1. tetragonal NiAuAl4 (P4/mmm): DFT (r2SCAN) principal EFG component Vzz at the Al site -1.40 ×10²¹ V/m², ηQ(Al) 0.91, abs(CQ) for Al 4.95 MHz, highest-frequency Al NQR line 1.33 MHz